* clean Si(100)-p(2×2) with buckled dimers vs. amorphous SiO2 with 4.1 OH/nm², initial uptake of PCl3 with no inhibitor, precursor gas at 10 Pa: transition-state theory on r²SCAN+rVV10 (no better than guessing on published processes) (remark: this method missed its lab check on sticking probabilities; first steps on ideal surfaces, not a film's selectivity; one patch of a glass that a learned potential made; the slab has a lower form; this approach missed its lab check on selectivity; uptake on bare Si may be too high) Δlog₁₀(uptake rate) at 400 °C (bare Si minus SiO2) 10.3, Δlog₁₀(uptake rate) at 500 °C (bare Si minus SiO2) 9.4, Δlog₁₀(uptake rate) at 600 °C (bare Si minus SiO2) 8.7